Computed values

Formula, Symmetry, Functional, Smallest cell that fits diamond(001) within 2% [Å²], Strain at the best simple match to diamond(001) [%]
OsZrGe, P-62m, r²SCAN, 133, 6.6